At the r2SCAN meta-GGA level, Li2Ba (Imma) shows a formation enthalpy of 0.01 eV atom⁻¹.
At the r2SCAN meta-GGA level, Cs3CuF5 (P4/mbm) shows a ρ of 4.83 g/cc, a decomposition energy (negative if stable) of 7 meV per atom and an atomization energy per atom of 3.76 eV atom⁻¹.